Calculated properties

A complex of the O self-interstitial and Al-site Ge (Oᵢ–Ge_Al) in sapphire (Al₂O₃) (ground-state structure at each charge state q) was studied in DD-r²SCAN (remark: the pair may not be bound; not checked against measurements), where its relaxation volume (charge +1, Fermi level at the valence band top) equals 9.1 Å³, its relaxation volume (charge +1, Fermi level at the conduction band bottom) equals 17.1 Å³, its slope of the formation energy with tensile biaxial strain in the (001) plane (charge +1, Fermi level at the valence band top) equals -186 meV/%, its slope of the formation energy with tensile strain under uniaxial stress along [100] (charge +1, Fermi level at the valence band top, minimum over orientations) equals -88 meV/% and its slope of the formation energy with tensile strain under uniaxial stress along [100] (charge +1, Fermi level at the valence band top, maximum over orientations) equals -25 meV/%.
the reaction Zr(CH3)* → Zr(CH2)* + H* on Al-terminated D023-ZrAl3(110) was studied in RPBE//rev-vdW-DF2 (remark: this method puts whole depositions too far uphill), where its reaction energy (each species adsorbed separately) equals 0.48 eV.
the reaction Ru(EtCp)(dmpd)* → Ru(dmpd)* + (EtCp)* on Ru(10-15) precovered with 1.2 dmpd per nm² (1.69 nm² cell, dmpd: 2,4-dimethylpentadienyl) was studied in optB88-vdW//rev-vdW-DF2 (remark: the same calculation in rev-vdW-DF2 missed its lab check on clean surfaces' barriers; the barrier may be far too high, as the path may not begin at the reactant's lowest pose; the clean surface's value is doubtful; it binds differently on the clean surface), where its energy of the transition state less that on the clean surface, both relative to the gas equals 2.53 eV.
Within HSE06, Co on Zr's site in HfZrO4 [P-1] (an ordered alloy) (remark: less sure for a partly filled d or f shell; the host's gap may be too narrow; this method missed its lab check) is found to have a transition level above valence band (-1/-2) of 2.11 eV and a transition level below conduction band (-1/-2) of 3.34 eV.
An N atom (bonded to 1 H at 1.02 Å and 2 Si at 1.71 to 1.76 Å; 3.2 Å from the defect's centre; 0.2 Å into the amorphous Si3N4 from the interface) at interstitial H (charge +1; 0.9 Å into the amorphous Si3N4 from the interface) in a stack of Si3N4 on Si(001) was studied in HSE06 ΔSCF (remark: atoms' shifts narrowly missed their lab check; one small model of the interface; a bond of the stack has broken), where its core-level N 1s binding-energy shift (relative to the mean line inside the amorphous Si3N4 without the defect) equals 0.23 eV.
Within r2SCAN, vacancy-trapped carbon in hexagonal Os [P6₃/mmc] (carbon with 5 Os in its first coordination shell) is found to have a vibrational energy ħω of C in the fixed host (lowest of three modes) of 43 meV, a vibrational energy ħω of C in the fixed host (middle of three modes) of 81 meV and a vibrational energy ħω of C in the fixed host (highest of three modes) of 90 meV.
the gas-phase ion-pair formation e⁻ + Te(NH2)(OtBu) → Te(NH2)⁻ + OtBu⁺ (rearranged) + e⁻ was studied in r²SCAN-D4//ωB97X-D3(BJ) (remark: not checked against measurements), where its thermochemical threshold energy at 0 K equals 6.63 eV.
Within a mean-field microkinetic model on optB88-vdW//rev-vdW-DF2 (worse than guessing on published processes), thermal ALD of CoSi on Co/Si-terminated CoSi(100) from Co(iPr-amd)2, then SiH4, then H2 (doses: 10 Pa for 2 s then 100 Pa for 10 s then 100 Pa for 10 s, with 5 s purges, iPr-amd: N,N'-diisopropylacetamidinate) (remark: this model missed its lab check; growth from the precursor alone may be false; the precursor already loosens a ligand as it lands; the model has no sink for the precursor's carbon, so any that stays limits growth; no growth of CoSi, with solid Si3N4 favoured; that may be false, as this functional puts deposition too far uphill; not yet steady) is found to have a net Co growth per cycle (100 °C) of 0.020 atoms/nm² and a net Si growth per cycle (100 °C) of 0.039 atoms/nm².
the aqueous equilibrium [Mn(C6H4O2)(H2O)4] + C6H4O2²⁻ ⇌ [Mn(C6H4O2)2(H2O)]²⁻ + 3 H2O (ligand, in any protonation state: catecholate) was studied in PBE0-D3(BJ)/SMD//B3LYP-D4 with no outer waters (remark: the same calculation in ωB97M-V/SMD missed its lab check; the method's mean absolute error on like measurements is 10.0 log units), where its log10 of the binding constant at 25 °C equals 16.8.
Within r²SCAN+rVV10, Re_4 cluster on the clean MgO(100) surface (most stable structure located, not reacted with the substrate) (remark: this method missed its lab check) is found to have a binding energy per atom against isolated adatoms (positive if bound) of 2.95 eV, an energy per atom relative to the bulk metal of 3.87 eV, a binding energy per atom against free atoms (positive if bound) of 4.09 eV and an energy to split into adsorbed clusters of 2 and 2 atoms of 5.05 eV.
a single Al adatom at a triangular-microfacet step edge (B step) on the (111) face of Ag was studied in transition-state theory on r²SCAN+rVV10 (remark: this method missed its lab check on barriers; the adatom is metastable, as it's lower once it enters or rearranges the surface), where its rate per path of descending the step by a hop (25 °C) equals 180000 s⁻¹, its rate per path of descending the step by a hop (100 °C) equals 5.2e+06 s⁻¹, its rate per path of descending the step by a hop (250 °C) equals 2.4e+08 s⁻¹ and its rate per path of descending the step by a hop (400 °C) equals 2e+09 s⁻¹.
Within optB86b-vdW on r²SCAN geometries, Ti-site Hf (Hf_Ti) in hexagonal titanium boride (TiB₂) [P6/mmm] (remark: not checked against measurements; may not be converged with the cell's size) is found to have a solution energy (against bulk Hf and bulk Ti) of 0.51 eV.